## TiTa6W [Pm-3], Hf substituting for Ti, 1 in 4
r²SCAN results
density of states within about 0.4 eV of the Fermi level: 0.903 states/eV per atom

## vanadium tungsten germanide V$_6$WGe [Amm2]
BEEF-vdW results
density of states within about 0.4 eV of the Fermi level: 1.046 states/eV per atom

## hafnium silicide Hf$_5$Si$_4$ [P6$_3$/mcm]
GAM results
density of states within about 0.4 eV of the Fermi level: 0.434 states/eV per atom

## WAl$_5$ intermetallic [P6$_3$22]
GGA-PBEsol results
density of states within about 0.4 eV of the Fermi level: 0.177 states/eV per atom

## Sr$_2$Zn$_4$GaSn$_3$ intermetallic [P-4m2], Bi substituting for Sn (4-fold site), substituted fraction x = 1/12
HSE12 results
density of states within about 0.4 eV of the Fermi level: 0.182 states/eV per atom

## Ti$_5$In intermetallic [P-62m]
r²SCAN results
density of states within about 0.4 eV of the Fermi level: 1.037 states/eV per atom

## La$_3$Cu intermetallic [Pnma]
GGA-PBEsol results
density of states within about 0.4 eV of the Fermi level: 1.289 states/eV per atom

## MgPd2Ga [Fm-3m]
LDA results
density of states within about 0.4 eV of the Fermi level: 0.400 states/eV per atom

## magnesium hafnium nitride MgHf$_4$N$_5$ [I4/m], neutral N self-interstitial, 30-atom host supercell
SG4 results
density of states within about 0.4 eV of the Fermi level: 0.185 states/eV per atom

## WN [P63mc], V substituting for W (site 2 of 2), 1 in 16
GGA-PBEsol results
density of states within about 0.4 eV of the Fermi level: 0.419 states/eV per atom

## calcium yttrium nickel arsenide CaYNi$_2$As$_2$ [P6$_3$/mmc], Cu substituting for Ni, substituted fraction x = 1/12
HSE06 results
density of states within about 0.4 eV of the Fermi level: 0.254 states/eV per atom

## Mg2LaCo9 [R-3m], Fe substituting for Co (6-fold site), 3.7% Fe
r²SCAN results
density of states within about 0.4 eV of the Fermi level: 0.929 states/eV per atom
spin polarisation near the Fermi level: -68.10 %
net spin moment of the cell: 41.69 μB
largest spin moment on one atom: 2.643 μB

## cobalt boride Co$_7$B$_3$ [P6$_3$mc]
r²SCAN results
density of states within about 0.4 eV of the Fermi level: 0.653 states/eV per atom
spin polarisation near the Fermi level: -56.14 %
largest spin moment on one atom: 1.600 μB

## hafnium tantalum niobium carbide HfTa$_4$Nb$_2$C$_7$ [C2/m], neutral Ta-on-Nb antisite defect, 28-atom host supercell
r²SCAN results
density of states within about 0.4 eV of the Fermi level: 0.292 states/eV per atom

## barium copper oxide Ba$_2$Cu$_3$O$_5$ [C2/m], Cr substituting for Cu (4-fold site), substituted fraction x = 1/15
r²SCAN results
density of states within about 0.4 eV of the Fermi level: 0.227 states/eV per atom
spin polarisation near the Fermi level: 20.81 %
net spin moment of the cell: 2.823 μB
largest spin moment on one atom: 2.349 μB

## Pd2Au3AgIn3 [P-62m], neutral Au vacancy, 27-atom cell
r²SCAN results
density of states within about 0.4 eV of the Fermi level: 0.351 states/eV per atom

## TiCu$_4$ZnAl$_2$ intermetallic [P4/mmm], Au substituting for Zn, substituted fraction x = 1/4
HSE06 results
density of states within about 0.4 eV of the Fermi level: 0.319 states/eV per atom

## Ni4AuAl3 [P4/mmm], In substituting for Al (site 1 of 3), 1 in 12
GGA-PBEsol results
density of states within about 0.4 eV of the Fermi level: 0.487 states/eV per atom

## ordered NbW$_{0.5}$Mo$_{0.5}$Se$_4$ [P-6m2]
GFN1-xTB (tight binding) results
remark: doubtful: it relaxed to a cell whose proportions differ from the given one's by over 8%
density of states within about 0.4 eV of the Fermi level: 0.579 states/eV per atom

## ordered PtS$_{0.5}$Se$_{1.5}$ [P3m1], Fe substituting for Pt (next to 3 S and 3 Se), substituted fraction x = 1/8
r²SCAN+rVV10 results
density of states within about 0.4 eV of the Fermi level: 0.208 states/eV per atom
spin polarisation near the Fermi level: -22.92 %
net spin moment of the cell: 1.058 μB
largest spin moment on one atom: 1.334 μB

## scandium platinum silicide Sc$_3$Pt$_7$Si$_4$ [P-1], Hf substituting for Sc (16-fold site), substituted fraction x = 1/6
HISS results
density of states within about 0.4 eV of the Fermi level: 0.273 states/eV per atom

## La2BiO2 [I4/mmm], C substituting for O, 1 in 10
HSE06 results
density of states within about 0.4 eV of the Fermi level: 0.174 states/eV per atom

## tin germanide SnGe$_{11}$ [R3], P substituting for Ge (site 2 of 7), substituted fraction x = 1/44
HSE06 results
density of states within about 0.4 eV of the Fermi level: 0.146 states/eV per atom

## La2Pd3AuSb4 [P-4m2], neutral Sb vacancy (site 1 of 3), 30-atom cell
r²SCAN results
density of states within about 0.4 eV of the Fermi level: 0.385 states/eV per atom

## tantalum niobium tungsten carbide Ta$_2$NbW$_3$C$_6$ [Cm]
MS-PBEl results
density of states within about 0.4 eV of the Fermi level: 0.503 states/eV per atom

## magnesium zinc antimonide Mg$_2$ZnSb$_2$ [P3m1]
GGA-PBEsol results
density of states within about 0.4 eV of the Fermi level: 0.137 states/eV per atom

## scandium rhodium germanide ScRhGe [Pnma]
r²SCAN results
density of states within about 0.4 eV of the Fermi level: 0.421 states/eV per atom

## paramelaconite (Cu$_4$O$_3$), P substituting for O (site 1 of 2), substituted fraction x = 1/12
r²SCAN results
density of states within about 0.4 eV of the Fermi level: 0.241 states/eV per atom
spin polarisation near the Fermi level: -28.70 %
net spin moment of the cell: 3.008 μB
largest spin moment on one atom: 0.554 μB

## ordered Cu$_3$Zn$_{0.5}$Cd$_{0.5}$Sn$_2$O$_6$ [I4mm]
r²SCAN+rVV10 results
density of states within about 0.4 eV of the Fermi level: 0.337 states/eV per atom

## tetragonal SRO [I4/mcm], Ir substituting for Ru, substituted fraction x = 1/8
AM05 results
density of states within about 0.4 eV of the Fermi level: 0.614 states/eV per atom
spin polarisation near the Fermi level: -13.31 %
net spin moment of the cell: 11.34 μB
largest spin moment on one atom: 1.108 μB

## LaRuNiGa$_2$ intermetallic [P4/nmm]
BEEF-vdW results
density of states within about 0.4 eV of the Fermi level: 0.692 states/eV per atom

## SrRu$_2$GeP [I4mm]
BEEF-vdW results
density of states within about 0.4 eV of the Fermi level: 0.481 states/eV per atom
shear modulus (Hill average): 56.75 GPa
Young's modulus (Hill average): 136.4 GPa
elastic constant C11: 190.2 GPa
elastic constant C12: 73.44 GPa
elastic constant C13: 42.46 GPa